Simulation summary

We ran transition-state theory on RPBE//r2SCAN+rVV10 on the reaction SiCl4(g) → SiCl3* + Cl* (dissociative adsorption) at neighbouring atoms of two dimers in one row (bare Si and bare Si) on H/Si(001)-(2×1), H-covered everywhere but the reaction site (2.36 nm² cell) (remark: r2SCAN+rVV10 missed its lab check on barriers) and found that its log10 of the rate of crossing the barrier in s⁻¹ (from the gas at 1 Torr, per free site, 400 °C) is -4.6, its log10 of the rate of crossing the barrier in s⁻¹ (from the gas at 1 Torr, per free site, 600 °C) is -3.0, its log10 of the rate of crossing the barrier in s⁻¹ (from the gas at 1 Torr, per free site, 800 °C) is -1.9 and its log10 of the rate of crossing the barrier in s⁻¹ (from the gas at 1 Torr, per free site, 1000 °C) is -1.2.